First-principles data

MgZnO2 (Pmc21) with Sb on 3.12% of the Zn sites (6.6×10²⁰ cm⁻³), ordered alloy, periodic array of neutral dopants, at the undoped r2SCAN lattice, site symmetry m, no spin-orbit coupling by LAK on r²SCAN geometries (remark: the same calculation in HSE06 missed its lab check; another form is close in energy, and other methods may prefer it) → rigid-band electron optical mass along [100] of the dopant-free host at the same carrier concentration 0.432 m0, m*_opt along b (rigid-band model of the undoped host at the same electron density) 0.449 m0, Drude effective mass in the c direction of the dopant-free host with the same number of electrons in rigid bands 0.442 m0